First-principles data

| Crystal | Symmetry | Case | Theory | Remark | Substitution energy [eV] |
|---|---|---|---|---|---|
| CdSn5Te6 | C2/m | Sb substituting for Sn (site 1 of 3), 1 in 15 | DFT-PBEsol | doubtful | 0.60 |
| Nb6IrNi | Pm-3 | Ag substituting for Ir, 1 in 4 | PET-OMat-S (machine-learned potential) | - | 2.65 |
| LiInW2O8 | C2/c | Na substituting for Li, 1 in 4 | r²SCAN+D3(BJ)-ATM+SOC | doubtful: it includes the strain energy of another functional's geometry | 0.36 |
| Mg5Ga2 (pentamagnesium digallide) | No. 15 | aluminum on the gallium site, 1 in 8 | DFT-PBEsol | - | 0.55 |
| Gd4PdGa12 | No. 229 | silicon on the gallium site (9-fold site), 1 in 24 | BEEF-vdW | doubtful: it includes the strain energy of another functional's geometry | 0.27 |
| ZrSn3SSe7 | No. 1 | tellurium on the selenium site (site 1 of 7), 1 in 14 | HSE06+D3(BJ) | - | 0.82 |
| LaIr3Pt2 | No. 191 | cobalt on the platinum site, 1 in 12 | r²SCAN+rVV10 | - | 1.02 |
| YSi3 | I4/mmm | Mn substituting for Y (17-fold site), 1 in 8 | DFT-HSE06 | - | 2.72 |